DFT results

r2SCAN+rVV10 run on pristine tungsten (110) substrate, surface W atom (bonded to 10 W, and to 2 C of the adsorbate; level with the adsorbate-free surface's top heavy atom) beside reacted W(CO)6 (split into C5O5W (on W) and CO (on W)), coverage 0.88 per nm² (remark: other products may be lower) finished: d_min(W–W) = 2.67 angstrom, maximum bond distance r_max(W–W) = 3.32 angstrom, shortest surface–adsorbate W–C distance = 2.09 angstrom, length of the longest tungsten–carbon bond to the adsorbed species = 2.43 angstrom